Simulation summary

At the r2SCAN level, As_Bi in rhombohedral elemental bismuth (1 in every 32 substituted) shows a substitution energy of 0.1 eV. According to vdW-DF-cx, a (110) film of FePd2Zn (about 8 Å thick) has a D(E) averaged from about 0.2 eV below to about 0.2 eV above EF of 0.655 states/eV per atom, a spin polarisation near the Fermi level of -59.24 % and a largest single-site spin moment (m_max) of 3.219 μ_B. At the PBEsol level, Nb5Mo4Ru in P4/mmm shows a K0 of 236 GPa. At the HSE06 level, CdIn2SiAs4 in I-42m shows a calculated bandgap energy of 1.0 eV. At the vdW-DF-cx level, NbSi(001) in P2_13, #198 (10.0 Å thick film) shows a D(E) averaged from about 0.2 eV below to about 0.2 eV above EF of 0.582 states/eV per atom. At the MACE-MPA-0 (machine-learned potential) level, a neutral Ca-on-Sr antisite (14-fold site) in Sr4CaAl9 in R-3m (28-atom cell, from the pure elements) shows a defect formation enthalpy ΔHf of -0.1 eV. At the HSE12s level, the (001) surface of Ca2AgGaN in P21/m (22.1 Å film) shows a D(E) averaged from about 0.2 eV below to about 0.2 eV above EF of 0.253 states/eV per atom. At the PBEsol level, a (11-20) film of CoCu2Al (about 8 Å thick, with Sn for the outermost Al) shows a magnetic moment of 0.3 μ_B/atom. According to HSE06, a neutral Zn-on-Co antisite in CoZnO2 in Pc (32-atom cell) has a D(E) averaged from about 0.4 eV below to about 0.4 eV above EF of 0.000 states/eV per atom, a M_tot per cell of 3 μ_B and a largest single-site spin moment (m_max) of 2.461 μ_B. At the PBEsol level, MnAlSi in P4/nmm, #129 (remark: without LO-TO splitting) shows a top zone-centre optical mode of 404 1/cm. According to PBEsol, Nb_Zr (site 2 of 2) in Hf2Zr3CrN6 in P-3m1, #164 (1 in every 9 substituted) has a unit-cell edge length a of 3.173 angstrom, a lattice constant c of 15.15 angstrom, an average of the 6 shortest interatomic distances from the doping site of 2.242 angstrom and a ΔV_atom/V_atom of -0.636 %. At the PBEsol level, neutral V_Zr (20-fold site) in ZrCuAl2 in C2/m, #12 (36-atom host supercell, chemical potentials taken from the elemental phases) shows a defect formation enthalpy ΔHf of 3.3 eV.